Simulation summary

Task: estimate the HSE06 result for ReK₂RbO₄ (space group I4̄).
Answer: calculated band gap 3.43 eV

Task: estimate the rVV10 result for PtNbS₃Te (space group Pm).
Answer: calculated band gap 0.00 eV

Q: What does PBEsol+DMFT give for a (0001) film of CoNi3Cu2 (about 12 Å thick, with Ru for the outermost Ni)?
A: The calculated band gap is 0.00 eV.

Q: What does HSE12s give for the (11-20) surface of Ba3As (space group R-3m) (6.9 Å film)?
A: The calculated band gap is 0.00 eV.

Task: estimate the HSEsol result for Zr₄C₂TeSe (112̄0) (space group P6̄m2) (3.5 Å thick).
Answer: calculated band gap 0.00 eV

Q: What does HISS give for V₃SrO₈ (110) (space group C2/m) (14.0 Å thick)?
A: The calculated band gap is 3.54 eV.

Task: estimate the HSE06 result for Cd₂MgSe₃ (010) (space group Imm2) (6.4 Å thick).
Answer: calculated band gap 2.78 eV

Task: estimate the LDA result for the (100) surface of AgCuSb (space group P4/nmm) (12.5 Å film).
Answer: calculated band gap 0.00 eV

Q: What does HISS give for Ba2SrAu6 (space group P6/mmm)?
A: The calculated band gap is 0.00 eV.

Task: estimate the MS-B86bl result for Al₆RhGe₂ (101̄0) (space group P6̄2m) (17.5 Å thick).
Answer: calculated band gap 0.00 eV

Q: What does mBEEF give for FeRu₂Nb (110) (space group P4/mmm) (11.0 Å thick)?
A: The calculated band gap is 0.00 eV.

Task: estimate the PBEsol result for MgCaBa₃ (001) (space group Cmcm) (9.3 Å thick).
Answer: calculated band gap 0.00 eV